DFT results

AgCd2GaTe4 in Pm, monoclinic by HSE → V/N 33.5 Å³ per atom
Ta12RhAuSb2 in Pmm2 by SevenNet-l3i5 (machine-learned potential) → V/N 18.2 Å³ per atom
FeCoTe4 in P2/m by rVV10 → V/N 24.2 Å³ per atom
CdWSe4 in Pnc2, orthorhombic by r²SCAN → V/N 23.6 Å³ per atom